DFT results

LaRu2In2B (P4/mmm), P incorporated on the B sublattice (PB), site fraction 1/4 by PBEsol → density of states within about 0.4 eV of the Fermi level 0.483 states/eV per atom
TaW3Se8 (Imm2), neutral W-on-Se antisite defect (WSe) (site 1 of 4), 24-site supercell by r2SCAN+D3(BJ) → density of states within about 0.4 eV of the Fermi level 0.091 states/eV per atom
CdPd17Te12 (Amm2) by PBEsol → density of states within about 0.4 eV of the Fermi level 0.505 states/eV per atom
ZrMnZn4 (F-43m), neutral O interstitial defect (O_i), 24-site supercell by r2SCAN+rVV10 → density of states within about 0.4 eV of the Fermi level 0.473 states/eV per atom, spin polarisation near the Fermi level -22.59 %, net spin moment of the cell 7.611 μB, largest spin moment on one atom 3.631 μB
Nb2CoPt (P4/mmm), neutral vacancy on the Co sublattice (VCo), 32-site supercell by PBEsol → density of states within about 0.4 eV of the Fermi level 0.888 states/eV per atom, spin polarisation near the Fermi level -1.43 %, net spin moment of the cell 1.126 μB, largest spin moment on one atom 0.566 μB
VIr3 (Pm-3m), Mg incorporated on the vanadium sublattice (Mg_V), 12.5% Mg doping by LDA → density of states within about 0.4 eV of the Fermi level 0.653 states/eV per atom
Ti2Rh (I4/mmm), Fe incorporated on the Ti sublattice (FeTi), site fraction 1/18 by HSE06 → density of states within about 0.4 eV of the Fermi level 0.413 states/eV per atom, spin polarisation near the Fermi level 11.67 %, net spin moment of the cell 4.37 μB, largest spin moment on one atom 3.546 μB
hexagonal vanadium diboride by optB88-vdW → density of states within about 0.4 eV of the Fermi level 0.404 states/eV per atom
CoPdNi4 (C2/m) by HSE06 → density of states within about 0.4 eV of the Fermi level 0.222 states/eV per atom, spin polarisation near the Fermi level -9.39 %, largest spin moment on one atom 2.114 μB
MgLaSn (P63/mmc) by HSE03 → density of states within about 0.4 eV of the Fermi level 0.458 states/eV per atom
HfTaSi (Ima2) by N12 → density of states within about 0.4 eV of the Fermi level 0.507 states/eV per atom
LiVO2 (I41/amd) by WC → density of states within about 0.4 eV of the Fermi level 0.490 states/eV per atom, largest spin moment on one atom 1.461 μB
RhCo2Ni3Al6 (Amm2), Pd incorporated on the Co sublattice (PdCo) (site 2 of 2), site fraction 1/4 by WC → density of states within about 0.4 eV of the Fermi level 0.508 states/eV per atom, spin polarisation near the Fermi level 1.03 %, largest spin moment on one atom 0.425 μB
Mg2Ir5B2As (P4/mbm), Ga substituting for B, 1 in 12 by r2SCAN+SOC → density of states within about 0.4 eV of the Fermi level 0.277 states/eV per atom
CaIrO3 (P6322), Cr substituting for Ir, 1 in 6 by PBEsol → density of states within about 0.4 eV of the Fermi level 0.415 states/eV per atom, spin polarisation near the Fermi level -22.35 %, net spin moment of the cell 0.385 μB, largest spin moment on one atom 1.288 μB
Y2TaPt4Ge3 (C222), Bi incorporated on the Ge sublattice (BiGe) (5-fold site), site fraction 1/9 by HSE12s → density of states within about 0.4 eV of the Fermi level 0.404 states/eV per atom
Ca6AuZn5 (C2/m) by WC → density of states within about 0.4 eV of the Fermi level 0.663 states/eV per atom
SrMg4La5 (P4/mmm) by HSE06 → density of states within about 0.4 eV of the Fermi level 0.916 states/eV per atom
TiAu4 (C2/m), Pb incorporated on the Au sublattice (PbAu), site fraction 1/24 by r²SCAN → density of states within about 0.4 eV of the Fermi level 0.691 states/eV per atom
CoNi3Ge2Si2 (Amm2), Ir incorporated on the Co sublattice (IrCo), site fraction 1/4 by r²SCAN → density of states within about 0.4 eV of the Fermi level 0.221 states/eV per atom
PdAu2Sn3 (R-3c), Ga substituting for Sn, 16.7% Ga by HSE06 → density of states within about 0.4 eV of the Fermi level 0.300 states/eV per atom
Ag4Cu (I4/mmm), Zn incorporated on the Ag sublattice (ZnAg) (next to 8 Ag and 4 Cu), site fraction 1/20 by r²SCAN → density of states within about 0.4 eV of the Fermi level 0.247 states/eV per atom
Ca2IrCuN (P4/mmm), neutral vacancy on the Cu sublattice (VCu), 30-site supercell by HSE06 → density of states within about 0.4 eV of the Fermi level 0.320 states/eV per atom
fcc Fe (Fm-3m), Co substituting for Fe, 6.25% Co by r2SCAN+rVV10 → density of states within about 0.4 eV of the Fermi level 0.864 states/eV per atom, spin polarisation near the Fermi level -70.11 %, net spin moment of the cell 43.94 μB, largest spin moment on one atom 2.912 μB